Computed values

Task: estimate the optB88-vdW result for ZrHfN2 (space group P4/mmm).
Answer: density of states N(E) averaged over approximately E_F ± 0.2 eV 0.320 states/eV per atom, average Fermi velocity 9.874 10⁵ m/s, G_Hill 149.3 GPa, aggregate Young's modulus Y (VRH) 374.1 GPa, elastic constant C11 440.3 GPa and elastic constant C12 204.0 GPa